Simulation summary

Li3Bi2NpSe6 in C2/m was studied in r2SCAN, where its distance to the next valence band of its spin equals 0.09 eV.
hexagonal RhPtZn4Ge2 in No. 187 was studied in r2SCAN, where its formation energy equals -0.3 eV/atom.
orthorhombic La3Si in No. 62 was studied in r2SCAN, where its net magnetic moment equals 0.0 μB/atom.
Within r2SCAN, La2In3 in P4/mbm is found to have an electrons per atom (filled shells, In 5p) of 2.1 and a band centre from the Fermi level (filled shells, In 5p) of -1.90 eV.
Within HSE06, monoclinic CsAgTiO3 in No. 15 is found to have a calculated least direct gap of 3.27 eV and a calculated band gap with spin-orbit coupling of 3.25 eV.
Y2Au3Zn2 in Cmcm was studied in r2SCAN, where its unscreened plasma energy of free electrons equals 3.87 eV, its least unscreened plasma energy over polarisations equals 2.59 eV, its lowest plasmon equals 12.41 eV, its plasmonic quality −ε1/ε2 at 633 nm equals 0.91, its sunlight absorbed by an opaque piece equals 32 % and its daylight through a 10 nm film equals 35 %.
monoclinic CaFe(SO4)2 in No. 12 was studied in r2SCAN+U, where its largest spin moment within a sphere equals 3.51 μB.
Within r2SCAN, Bi6CdNb3O18 in P1 is found to have a volume of 14 Å³/atom.
monoclinic SrMg3Si2 in No. 12 was studied in r2SCAN, where its electrons per atom (filled shells, Si 3p) equals 4.3 and its band centre from the Fermi level (filled shells, Si 3p) equals -1.96 eV.
Within r2SCAN+rVV10, trigonal Pu2H2Br3Cl in No. 156 is found to have an electrons per atom (filled shells, Pu 6d) of 2.0, an electrons per atom (filled shells, Pu 5f) of 5.3, a band centre from the valence band top (filled shells, Pu 5f) of -0.87 eV, an electrons per atom (filled shells, H 1s) of 1.0, a band centre from the valence band top (filled shells, H 1s) of -3.56 eV and an electrons per atom (filled shells, Br 4p) of 5.2.
Within r2SCAN+rVV10, triclinic USnBr6 in No. 2 is found to have an elastic constant (C24) of 0.4 GPa, an elastic constant (C25) of -0.2 GPa, an elastic constant (C26) of -0.1 GPa, an elastic constant (C34) of -0.1 GPa, an elastic constant (C35) of -0.4 GPa and an elastic constant (C36) of 0.6 GPa.
trigonal NaErMgCl6 in No. 163 was studied in r2SCAN+rVV10, where its mean electron effective mass equals 2.50 m_e.
Hf3IrAl3Si2 in P-62m was studied in r2SCAN, where its bulk modulus equals 149 GPa.
Within r2SCAN, tetragonal MgPt7Si2 in No. 139 is found to have a bulk modulus of 215 GPa.
tetragonal PbZrO4 in No. 88 was studied in r2SCAN + spin-orbit coupling, where its valence spin splitting equals 0.00 meV, its valence spin splitting coefficient α equals 0.00 eV Å, its conduction spin splitting equals 0.00 meV and its conduction spin splitting coefficient α equals 0.00 eV Å.
Within r2SCAN, tetragonal Au7InGe2 in No. 139 is found to have a plasma frequency of 6.88 eV, a rms Fermi velocity of 9.97 ×10⁵ m/s, a resistivity times mean free path of 10.7 ×10⁻¹⁶ Ω m², a lowest plasma frequency of 6.51 eV, a highest plasma frequency of 7.06 eV and a resistivity times mean free path along best axis of 10.4 ×10⁻¹⁶ Ω m².
orthorhombic CaPd2Sb in No. 62 was studied in r2SCAN, where its states at the Fermi level equals 0.30 per eV per atom.
Within r2SCAN, tetragonal LaScGa6 in No. 123 is found to have an electrons per atom (filled shells, La 5d) of 2.6, a band centre from the Fermi level (filled shells, La 5d) of -2.59 eV, an electrons per atom (filled shells, La 4f) of 0.2, a band centre from the Fermi level (filled shells, La 4f) of -1.38 eV, an electrons per atom (filled shells, Sc 3d) of 2.0 and a band centre from the Fermi level (filled shells, Sc 3d) of -1.98 eV.
Within r2SCAN, Y2RhGa8 in P4/mmm (remark: metallic, and in good metals electrons carry most of the heat) is found to have a bulk over shear modulus of 1.74, a longitudinal sound speed of 4.69 km/s, a transverse sound speed of 2.68 km/s, a mean sound speed of 2.97 km/s, a Debye temperature of 336 K and a minimum lattice thermal conductivity of 0.80 W/(m K).
cubic Na2MoO3(SeO3) in No. 198 was studied in r2SCAN, where its electron density of states mass equals 10 m_e, its effective density of conduction states at 300 K equals 8.2e+20 per cm³, its distance to the next conduction band equals 0.00 eV, its hole mass equals 17 m_e, its hole density of states mass equals 24 m_e and its effective density of valence states at 300 K equals 3e+21 per cm³.
Within r2SCAN, tetragonal MnAgAu2 in No. 119 is found to have a field gradient Vzz (Mn) of 0.59 ×10²¹ V/m², a field gradient's asymmetry (Mn) of 0.01, a quadrupole coupling size (Mn) of 4.74 MHz, a highest NQR line (Mn) of 1.42 MHz, a field gradient Vzz (Ag) of 1.99 ×10²¹ V/m² and a field gradient's asymmetry (Ag) of 0.02.
Y6GeAs2Se3 in C2/m was studied in r2SCAN, where its formation energy equals -1.9 eV/atom.
rhombohedral SrPd3 in No. 166 was studied in r2SCAN, where its electrons per atom (filled shells, Pd 4d) equals 9.5 and its band centre from the Fermi level (filled shells, Pd 4d) equals -2.42 eV.
Ni2Pt in Cmcm was studied in r2SCAN, where its volume equals 12 Å³/atom.